Simulation summary

[DFT (PBEsol)] Ga₂CoIr₂FeZr₂ (P4̄m2, #115): bulk modulus = 205 GPa